| Formula | System | Method | Remark | Core-level Mo 3d binding-energy shift (relative to the mean line inside the monolayer MoS2 without the defect) [eV] |
|---|---|---|---|---|
| a-SiO$_{2}$ on monolayer MoS$_{2}$ | Mo atom (bonded to 1 F at 2.20 Å and 5 S at 2.37 to 2.39 Å; bonded to the added F; 3.1 Å into the monolayer MoS2 from the other interface) at an S vacancy with added 2 F (charge 0; 0.8 Å into the monolayer MoS2 from the interface) in a stack | r²SCAN ΔSCF on HSE06+D3(BJ) geometries | atoms' shifts narrowly missed their lab check; one small model of the interface | 0.39 |